crystal & system & functional & remark & result \\
\hline
a-InGaZnO$_{4}$ & O atom (bonded to 3 In and 1 Ga; 2.92 Å from the defect) at an O vacancy (charge +2; the missing O was bonded to 2 Ga and 1 Zn; nearest metals Ga at 2.3 Å, Zn at 2.6 Å, Ga at 3.0 Å, Ga at 3.4 Å and Zn at 3.4 Å) & r2SCAN & such values missed their lab check; a learned potential made the glass & ¹⁷O quadrupole coupling constant (C_Q) 3.56 MHz; quadrupolar asymmetry parameter η$_{Q}$ 0.22 \\
solid-phase Nb$_{4}$F$_{20}$ & molecular crystal, space group C2/m, 1 formula unit per primitive cell & rev-vdW-DF2 & this method missed its lab check on differences between like compounds; melting and decomposition are ignored; this functional's sublimation energies depend on the pseudopotentials & log₁₀(P$_{sat}$/Pa) at -25 °C -1.8; log₁₀(P$_{sat}$/Pa) at 25 °C 1.5; log₁₀(P$_{sat}$/Pa) at 75 °C 4.1; sublimation temperature at 1 Torr vapor pressure 310 K \\
Si-rich a-SiN:H with 13 at.% H (Si$_{52}$N$_{56}$H$_{16}$ model) & reaction Si-N + NH3 → Si-NH2 + H-N of one molecule with one Si-N bond, at one 1.83 Å bond picked for a low product, with the attacked Si bonded to 3 N and 1 Si, and the leaving N to 3 Si at angles of 114° and 125° to the bond, before the molecule comes & r²SCAN+rVV10 & the glass is a bond-switching model & net Bader charge of the silicon atom under attack 1.92 e; atoms-in-molecules (AIM) net charge of the leaving nitrogen -2.24 e \\
aqueous cleavage of the Si-O bond of Si(OPO(OH)2)(OSiH3)2-OSiH3 (a cluster model of SiO2) by F⁻ & 3 further explicit waters, etchant at 1 mol/L, associative path & LC-ωPBE-D3(BJ)/SMD//B3LYP-D4 & this method missed its lab check & Gibbs energy of activation at 25 °C taken as the largest increase from the reactants or any preceding minimum 26.7 kJ mol⁻¹; log10 k (Eyring, per bond, k in s⁻¹, 25 °C, 1 M etchant) 8.1 \\
F on O's site in amorphous Ga-Zn oxide (Ga:Zn = 1:5) & Fermi level at the conduction band minimum, against ½F2 and ½O2 & HSE06 & a learned potential made the glass; not checked against measurements & σ of the defect formation energy E^f over all sampled sites for q = +1 0.31 eV \\
BPSG (Si$_{28}$B$_{6}$P$_{4}$O$_{75}$ model, Si:B:P = 14:3:2) & one Cl2 molecule, at one cell's lowest site, centred 2.73 Å from the nearest atom of the undisturbed glass, closest contact Cl to O 2.93 Å, at rest & r²SCAN+rVV10 & the glass is a bond-switching model & Bader charge q$_{mol}$ of the molecule 0.02 e; intramolecular bond distance 1.979 angstrom; max. atomic displ. (host atoms) 0.24 angstrom; E$_{strain}$ (glass) 0.08 eV \\
the gas-phase reaction Zr(MeCp)F3 → Zr(MeCp)F2 + F & - & a collision-limit estimate on ωB97M-V//PBE0-D3(BJ) & not checked against measurements & log10 k$_{∞}$ (s⁻¹), upper bound, 200 °C -51.8; log10 k$_{∞}$ (s⁻¹), upper bound, 300 °C -39.7; log10 k$_{∞}$ (s⁻¹), upper bound, 400 °C -31.3 \\
amorphous In-Ga-Zn oxide (In:Ga:Zn = 1:1:2) & O atom (bonded to 2 In, 1 Ga and 1 Zn; 3.14 Å from the defect) at an O vacancy holding one H (charge +1; as H on metal; the missing O was bonded to 1 In, 1 Ga and 2 Zn; nearest metals Zn at 1.6 Å, In at 2.0 Å, Ga at 2.5 Å, Zn at 3.1 Å and Zn at 3.3 Å) & r2SCAN & not checked against measurements; a learned potential made the glass; includes a lasting rearrangement of the glass; without the cell's charged background, about 0.2 eV higher per unit of positive charge; with the core hole its sign may differ & ΔE$_{B}$(O 1s, initial state) with respect to the pristine-film O average -0.34 eV; initial-state ΔBE(O 1s) vs. the same atom without the defect 0.26 eV \\
amorphous Si$_{3}$N$_{4}$ with 4.3 NH$_{2}$ and 4.3 NH per 100 Å² of surface & reaction [C2H3O2]* + TiCl4 → Cl* + [C2H3O2]TiCl3 at a full inhibitor layer of acetic acid (bound by AcOH + NH2* → C2H3O2* + NH3; 4.3 per nm²), 1.16 nm² cell & r²SCAN+rVV10 & one patch of a glass that a learned potential made; the slab has a lower form & net Bader charge of the reacting Si atom at the TS 3.21 e; net Bader charge of the reacting O atom at the TS -1.34 e; net Bader charge of the reacting Ti atom at the TS 2.05 e; net Bader charge of the reacting Cl atom at the TS -0.56 e \\
OH-terminated amorphous SiO$_{2}$ (4.1 OH nm⁻²) & reaction O-[C6H15Si]* + MoCl5 → O-MoCl4* + [C6H15Si]Cl at a full inhibitor layer of (tert-butyl)(dimethylamino)dimethylsilane (bound by SiMe2(tBu)(NMe2) + H* → SiC6H15* + C2H7N; 2.1 per nm²), 1.45 nm² cell, gas at 10 Pa & transition-state theory on HSE06-D3(BJ)//r²SCAN+rVV10 & not checked against measurements; a higher saddle may lie on the way; one patch of a glass that a learned potential made; the slab has a lower form; with estimated vibrations & lg(r$_{net}$ / s⁻¹) per site, competing pathways excluded, T = 250 °C -24.9; lg(r$_{net}$ / s⁻¹) per site, competing pathways excluded, T = 400 °C -19.7; lg(r$_{net}$ / s⁻¹) per site, competing pathways excluded, T = 550 °C -16.3 \\
amorphous InGaZnO_x (In/Ga/Zn molar ratio 4/1/1) & In atom (bonded to 5 O at 2.04 to 2.21 Å), defect-free, quenched sample 4 & LAK on r²SCAN geometries & such values missed their lab check, which had only other elements; a learned potential made the glass & C_Q(¹¹⁵In) -224 MHz \\
Mo(NMe2)4 adsorbed on hydroxylated monoclinic HfO2(-111), with 2.3 terminal OH and 2.3 bridging OH per nm² & coverage 0.76 per nm², intact & r²SCAN+rVV10 & not fully relaxed & Bader net charge on the adsorbed molecule or its fragments 0.08 e; vacuum energy level shift on adsorption -0.76 eV; adsorbate magnetic moment, Hirshfeld spin analysis, magnitude 1.91 μB \\